Calculated properties

triclinic Fe₁₀O₁₁ (P-1, triclinic) / r²SCAN+U shifted to the HSE06 gap / long-wavelength limit of the optical refractive index n_∞ 2.29 / ε_inf 5.22 / n at 589 nm 2.73 / Δn(λ → ∞) 0.118 / birefringence at 589 nm 0.682 / E_onset (direct absorption, α = 1/μm) 1.70 eV
monoclinic Mo₂ZrO₈ (C2/c, monoclinic) / r²SCAN / average Bader charge of Zr 2.75 e / average Bader charge of Mo 2.79 e / average Bader charge of O -1.04 e
orthorhombic CuLaBaSe₂S (Cmcm, orthorhombic) / r²SCAN+rVV10 / m_e* (DOS) 0.62 m0 / conduction-band effective DOS at 300 K 1.2e+19 cm⁻³ / energy separation to the next conduction band 0.49 eV / m_h* 1.2 m0 / m*_DOS,h 1.4 m0 / VB effective density of states at 300 K 4.2e+19 cm⁻³
monoclinic MnMgP₂O₇ (C2, monoclinic) / r²SCAN+U shifted to the HSE06 gap / E_onset (direct absorption, α = 1/μm) 6.32 eV / theoretical energy difference ΔE (absorption onset minus band gap) 0.61 eV / E_onset (direct absorption, α = 10/μm) 7.95 eV / optical absorption coefficient for vertical transitions at a wavelength of 589 nm 0.00 per μm / ideal solar cell efficiency for a 0.5 μm thick absorber with direct absorption only 0.0 %